Calculated properties

Ti<sub>4</sub>SiC<sub>3</sub> MAX phase (10-13) was studied in DFT-PBEsol, where its surface energy per unit area equals 2.98 J m⁻².